Calculated properties

LiRh2Si (Immm); DFT-r2SCAN; volume: 11.8 Å³/atom